First-principles data

| Crystal | Symmetry | Case | Functional | Remark | Result |
|---|---|---|---|---|---|
| triclinic OsSi2P4 | P1, triclinic | (01-1) surface plane | DFT (r2SCAN) | may be polar | surface energy 1.36 J m⁻² |
| La2YSi2 | P4/mbm | - | DFT (r2SCAN) | - | mass per unit volume 5.19 g/cm^3; formation energy with respect to competing phases -7 meV/atom; energy of cohesion 5.02 eV per atom; density of states at the Fermi energy 0.62 per eV per atom |
| monoclinic Tl3NdSe3 | P2_1/m, monoclinic | - | r²SCAN+rVV10 | - | mass per unit volume 7.14 g/cm^3; formation energy with respect to competing phases 12 meV/atom |
| orthorhombic KBa4SiS4 | Pban, orthorhombic | - | DFT (r2SCAN) | - | heat of formation -1.95 eV per atom |